Simulation summary

Zn2AlPN4 (Pc) by HSE06 → theoretical minimum direct band gap 4.81 eV, density 4.87 g/cm^3, energy relative to competing phases -46 meV per atom
Ba7PtTi32O72 (Amm2) by r2SCAN → density 4.58 g/cm^3, energy relative to competing phases 17 meV per atom, cohesion energy 6.64 eV per atom
Y2O2Se (P-3m1), (01-11) facet by r2SCAN → specific surface energy 0.70 J/m^2
Fe3CoCu2 (Pmma), (001) facet, slab: large by r2SCAN → H adsorption energy (r2SCAN) -0.42 eV, S adsorption energy (r2SCAN) -1.89 eV, hydrogen adsorption energy minus sulfur adsorption energy with the r2SCAN meta-GGA functional 1.47 eV
BiNb11Te16 (Pm) by r2SCAN → net magnetic moment μ 0.00 Bohr magnetons per atom
Cs2S6O19 (P-1) by r²SCAN+rVV10 → net magnetic moment μ 0.00 Bohr magnetons per atom
K3AgMg4(PO4)4·4H2O (P1) by r2SCAN → self-trapped hole (STH) binding energy 1.41 eV, hole polaron level depth (ε_pol − E_VBM) 2.89 eV
CrOF (Pmmn) by r²SCAN+U+rVV10 → cell volume per atom 10.7 Å^3/atom